{"formula": "a-SiO2 surface with an areal OH density of 4.1 × 10¹⁴ cm⁻²", "case": "reaction O-H* + O-Ti(OEt)3* → (O)2Ti(OEt)2* + EtOH (later ligand exchange; following O-H* + Ti(OEt)4 → O-Ti(OEt)3* + EtOH; the grafted Ti is bonded to one O of the surface), calculated in a cell of 1.45 square nanometers", "xc": "r²SCAN+rVV10", "remark": "may be largely strain; one patch of a glass that a learned potential made", "length of the newly formed Ti–O bond in the product [Å]": 1.87}